An O atom (bonded to 1 In and 2 Ga; 3.00 Å from the defect) at interstitial H (charge -1; as H on metal; nearest metals Zn at 1.6 Å, Zn at 1.7 Å, Zn at 2.9 Å, Zn at 3.1 Å and In at 3.3 Å) in low-density a-InGaZnO4 (ρ = 5.53 g/cm³) was studied in LAK on r2SCAN geometries (remark: such values missed their lab check; a learned potential made the glass; usually not the lowest form at this charge), where its oxygen-17 quadrupolar coupling C_Q equals 5.76 MHz.

PH3 on AlN(0001) with 75% of top Al sites capped by NH2 and 25% by NH3 (associative (non-dissociative) adsorption at 1.00 nm⁻²) was studied in r2SCAN+rVV10 (remark: the slab has an unscreened polarization field), where its d_min(P_ads···N_surf), nonbonded equals 3.28 angstrom and its largest change in P–H bond distance upon adsorption equals 0.004 angstrom.

Within DFT-PBEsol, Gd-substituted wurtzite GaN (16.7% cation-site substitution) ((0001) film, -1% biaxial strain, one Ga40Gd8N48 SQS, single-domain) (remark: not checked against measurements) is found to have a 33 component of the piezoelectric stress tensor e of 0.97 C/m2, a 31 component of the piezoelectric stress tensor e of -0.59 C/m2, a 15 component of the piezoelectric stress tensor e of -0.40 C/m2 and a piezoelectric stress constant e31,f of a clamped thin film of -0.97 C/m2.

Within HSE06 on r2SCAN geometries, a Zn atom (bonded to 5 O at 1.93 to 2.47 Å) in amorphous Ga-Zn oxide (Ga:Zn = 5:1) (defect-free, quenched sample 1) (remark: such values missed their lab check; a learned potential made the glass) is found to have a zinc-67 quadrupolar coupling C_Q of 17.1 MHz.

Within PBEsol ΔSCF on r2SCAN+rVV10 geometries, a surface Hf atom (bonded to 5 O and F, and to Cl of the adsorbate; 3.2 Å below the adsorbate-free surface's top heavy atom) beside reacted MoO2Cl2 (split into ClMoO2 (on Hf and O) and Cl (on Hf)) on am-HfO2 with a surface F concentration of 6.7 at./nm² (areal coverage of 0.84 per square nanometer) (remark: its lab check passed, but had no case like this; one small patch, and a learned potential made the glass; the surface is metastable, as it has a lower form; its calibration, in a metal, may not carry over; other products may be lower; less sure for a transition metal in a compound) is found to have a Hf 4f7/2 core-electron binding energy (CEBE) from the adsorbate-free substrate's vacuum level on a scale anchored to one measured line of 21.78 eV.

Within DFT (r2SCAN), O vacancy in amorphous In–Ga–Zn–O with a cation ratio In:Ga:Zn of 2:3:1 (structure 6, 174 atoms per cell) (remark: a learned potential made the glass; not checked against measurements) is found to have an arithmetic mean of the locally relaxed energies at all O sites, relative to the lowest-energy form found, at charge +2 of 1.94 eV and a standard deviation of the energy over all O sites at charge +2, each only locally relaxed of 0.97 eV.

LaMg4Cu (space group P-62m) (r2SCAN structure) was studied in DFT (r2SCAN), where its specific Sharvin conductance, (0001) plane equals 0.579 ×10¹⁵ S/m², its specific Sharvin conductance, (10-10) plane equals 0.248 ×10¹⁵ S/m², its specific Sharvin conductance, (11-20) plane equals 0.251 ×10¹⁵ S/m² and its specific Sharvin conductance, (10-11) plane equals 0.539 ×10¹⁵ S/m².

t-Hf0.5Zr0.5O2 (space group P42/nmc) with uncompensated vacancies on 1.56% of the O sublattice (zero external stress, random alloy modelled by one Hf16Zr16O63 SQS) was studied in DFT (LDA) (remark: the same calculation in r2SCAN+rVV10 missed its lab check), where its energy relative to the polar orthorhombic Pca2_1 phase equals 37.4 meV per formula unit.

anatase TiO2 with 2 Te for Ti in 8 formula units (one quasi-random cell, stress-free, space group P-1, the ideal anatase cell's axes a ≤ b, single domain at 0 K and fixed strain) was studied in r2SCAN+rVV10 with PBEsol's Born charges and ε∞ (remark: this method missed its lab check), where its mean static relative permittivity equals 38.7, its static relative permittivity along the a axis equals 24.6, its zero-frequency dielectric constant for E ∥ b equals 42.5 and its static εr along c equals 49.0.

Within DFT (r2SCAN), Na migration by the interstitial mechanism in HfZrO4 (space group Pc) (an ordered alloy, path: the lowest for long-range travel along one line, charge +1) (remark: a rival form or path lies close; not checked against measurements) is found to have an energy barrier to migration with the cell volume changed hydrostatically by -1.5% of 2.300 eV, an energy barrier to migration with the cell volume changed hydrostatically by +1.5% of 2.123 eV, an activation energy for migration under -2% biaxial strain in the (001) plane of 2.501 eV, an activation energy for migration under +2% biaxial strain in the (001) plane of 1.921 eV, an Em under [100] uniaxial stress at -1% strain of 2.323 eV and an Em under [100] uniaxial stress at +1% strain of 2.105 eV.

Within rev-vdW-DF2, solid Zr(C7H7)(C5H4Me) (C7H7 has SMILES C1=CC=C[CH-]C=C1) (molecular crystal, space group P21/c, 4 formula units per primitive cell) (remark: this method missed its lab check on differences between like compounds; probably too high, as the crystal has no thermal expansion or disorder; a very soft mode may overstate the entropy and pressure) is found to have a sublimation entropy ΔS_sub at 298 K and 1 bar of 208 J/(mol K).

Within hybrid DFT (HSE06), interstitial Pd in diamond cubic Si (space group Fd-3m) (in its lowest form at each charge) is found to have a triply degenerate eigenvalue of the elastic dipole tensor (q = 0, > 0 for dilatation of the crystal) of 4.9 eV.